the trigonal Si₄BC₄P(01-13) surface (#156) was studied in r²SCAN (remark: may be polar), where its γ_surf equals 3.04 J/m².
marcasite-type RuP2 (Pnnm) was studied in r²SCAN, where its bulk elastic modulus equals 200 GPa.
Within r2SCAN+rVV10, Li4Re4O7SF16 (Pm) is found to have a density of 5.07 g/cm3, an E_compound − E_competing phases of 19 meV atom⁻¹ and a cohesive energy of 4.70 eV atom⁻¹.
Within GGA-PBE, cubic NbTc (#221) is found to have a net magnetic moment μ of 0.00 Bohr magnetons per atom.
Within VASP (PBE+U), C–Si in Al4Ga32N36 is found to have a trap energy measured from the top of the valence band of 0.3794 eV, a hole capture barrier height of 5.76e-05 eV, a temperature of the DLTS peak maximum of 172 K and a coefficient of radiative electron capture of 4.41 10⁻¹³ cm³/s.
The (111) surface of LiLu2Ir (Fm-3m) was studied in r²SCAN, where its γ_surf equals 1.22 J/m².
Ni2AsTe2 (P63mc) was studied in r²SCAN, where its calculated band gap equals 0.00 eV.
cubic Hf₃SnB (#221) was studied in r2SCAN+rVV10, where its net magnetic moment μ equals 0.00 Bohr magnetons per atom.
Within BEEF-vdW, Na3La2Th (P-3m1) is found to have a volume per atom of 36.2 Å^3/atom.
Within HSE, rhombohedral PbMg₂SnO₆ (#148) is found to have a calculated band gap of 3.14 eV.
a 4H-SiC crystal grown in hydrogen (10^−1 bar, 1350 °C, anion share 1) with Al incorporated at 10^18.3 cm⁻³ was studied in VASP (PBEsol with hybrid band edges) (remark: hydrogen from H2 or its compound with the anion, whichever gives it the lower chemical potential), where its log10 of the free hole concentration p in cm⁻³ equals 16.09, its acceptor depth equals 0.354 eV, its decimal logarithm of the compensation charge density in cm⁻³ equals 14.13 and its dopant supersaturation equals -0.354 eV.
orthorhombic BaNiO₂ (#63) was studied in HSE, where its calculated band gap equals 2.68 eV.
Within r2SCAN+rVV10, orthorhombic Sc₄O₄SeS (#59) is found to have a density of 4.27 g/cm3, an E_compound − E_competing phases of 5 meV atom⁻¹ and a cohesive energy of 6.74 eV atom⁻¹.
defect chalcopyrite mercury gallium selenide (#82) was studied in r²SCAN, where its volume per atom equals 26.1 Å^3/atom.
monoclinic CsLiY₂O₄ (#10) was studied in r²SCAN, where its calculated minimum direct energy gap equals 3.29 eV.
Within r²SCAN, the tetragonal Zr₂Rh₂In(201) surface (#127) (remark: on (201), nearest to Rh) is found to have an E_ads(dissociated CH₄, adjacent fragments, r2SCAN) of -0.09 eV.
Within r2SCAN with independent particles and HSE06's gap, at long wavelengths, monoclinic Mg₂Au₃PaO₆ (#12) (gap: HSE06, wavelength: 589, thickness: 500) is found to have an index of refraction n(λ → ∞) at the independent-particle level of 2.37 and a long-wavelength birefringence in the independent-particle approximation of 0.178.
Si: silicon with 2 B, 1 F and 1 H added, and 1 Si removed, in charge state −1, structure 7f9e63 was studied in our DFT code (PBEsol), where its energy difference ΔE with respect to the starting configuration equals -1.09 eV.
In2O3: In2O3 with 3 O removed, in charge state +2, structure 693f3b was studied in r²SCAN, where its energy difference ΔE with respect to the starting configuration equals -0.31 eV.
Within the study of a defect (r2SCAN, against HSE06's band edges), Tl on Pb's site in Pb2OF2 (P42/nmc) is found to have a defect formation energy for a midgap Fermi level, minimized over the allowed atomic chemical potentials of 0.48 eV.
the cubic YScNi₂(331) surface (#225) (treated as non-magnetic) was studied in GGA-PBE, where its γ_surf equals 1.27 J/m².
Within r²SCAN, YPtP (P-6m2) is found to have a density of 9.17 g/cm3, an E_compound − E_competing phases of -71 meV atom⁻¹, a cohesive energy of 5.91 eV atom⁻¹ and a N(EF) of 0.36 per eV per atom.
Within r²SCAN, hexagonal HfAuGa (#187) is found to have an E_form of -0.57 eV atom⁻¹.
Within GGA-PBE, a +1.5% strained surface of H₃C–Si–NH–Si–OCH₃ dimers is found to have an E_strain + E_steric of 0.42 eV per dimer and an ionization energy EI of 3.42 eV.
Within PET-MAD, by classical dynamics, hexagonal CuTa₂PS₂ (#186) (element: Cu, temperature: 600, vacancies: 0) is found to have a Cu diffusion activation energy Ea (defect-free crystal, universal MLIP MD) of 0.33 eV.
Within GGA-PBE, hexagonal BaAu₂ (#191) is found to have a density of 10.10 g/cm3, a cohesive energy of 3.42 eV atom⁻¹ and a N(EF) of 0.30 per eV per atom.
Within r²SCAN, mullite-type Al₅O₆(BO₃) is found to have an E_form of -3.20 eV atom⁻¹.
rhombohedral MoTeO₆ (#148) was studied in r²SCAN, where its net magnetic moment μ equals 0.00 Bohr magnetons per atom.
Within r2SCAN+rVV10, orthorhombic CsKS₃ (#36) is found to have an E_form of -1.00 eV atom⁻¹.
Within r²SCAN, Fe4CoSi5 (R-3m) is found to have a volume per atom of 10.2 Å^3/atom.
Within GGA-PBEsol, cubic RaPdP (#198) is found to have a volume per atom of 24.2 Å^3/atom.
trigonal Cs₃BiV₂O₈ (#164) was studied in BEEF-vdW, where its E_form equals -2.18 eV atom⁻¹.